compound  symmetry  method  shear modulus G [GPa]  tensile modulus [GPa]
Mo₈Sc₃N₁₆  P2/m, No. 10  DFT (r2SCAN)  164  407